DFT results

## melt-quenched amorphous Ge0.16Sb0.09Se0.45S0.3
r²SCAN+rVV10 results
remark: a learned potential made the glass
ρ: 3.778 g/cm^3
tensile modulus: 13.3 GPa
⟨CN⟩: 2.42
bond length (mean): 2.360 angstrom
energy of formation: -0.131 eV per atom

## melt-quenched amorphous SiAlYOxNy (Si:Al:Y = 50:25:25, O:N = 85:15)
r²SCAN+rVV10 results
remark: a learned potential made the glass
ρ: 3.390 g/cm^3
tensile modulus: 110 GPa
mean coordination of the cations: 4.71
bond length (mean): 1.928 angstrom
energy of formation: -2.95 eV per atom